r²SCAN+rVV10 run on BaSrRh₂Ge₂ (P4mm) finished: distance between the nearest rhodium and germanium atoms = 2.45 Å, distance between the nearest strontium and germanium atoms = 3.22 Å, distance between the nearest barium and germanium atoms = 3.36 Å
r²SCAN+U run on Ba₄NiTc₂O₁₂ (R-3m) finished: distance between the nearest technetium and oxygen atoms = 1.82 Å, distance between the nearest nickel and oxygen atoms = 2.10 Å, distance between the nearest barium and oxygen atoms = 2.81 Å
DFT (r2SCAN) run on Hf2Nb3Ga4 (P21/c) finished: nearest-neighbour Ga–Ga distance = 2.50 Å, distance between the nearest niobium and gallium atoms = 2.59 Å, distance between the nearest hafnium and gallium atoms = 2.74 Å
DFT (r2SCAN) run on Ba₃CaMg₄ (P4/mmm) finished: nearest-neighbour Mg–Mg distance = 3.45 Å, distance between the nearest calcium and magnesium atoms = 3.48 Å, distance between the nearest barium and magnesium atoms = 3.76 Å
DFT (r2SCAN) run on Ni₂Pt₈Ga (C2/m) finished: distance between the nearest nickel and platinum atoms = 2.59 Å, distance between the nearest platinum and gallium atoms = 2.65 Å
r²SCAN+rVV10 run on LaYTeS (R3m) finished: distance between the nearest yttrium and sulfur atoms = 2.79 Å, distance between the nearest lanthanum and sulfur atoms = 2.87 Å, distance between the nearest yttrium and tellurium atoms = 3.14 Å
DFT (r2SCAN) run on Cu₂Au (Cmcm) finished: nearest-neighbour Cu–Cu distance = 2.59 Å, distance between the nearest copper and gold atoms = 2.62 Å
DFT (r2SCAN) run on La2Au5Si3 (Ibam) finished: distance between the nearest gold and silicon atoms = 2.42 Å, distance between the nearest lanthanum and gold atoms = 3.32 Å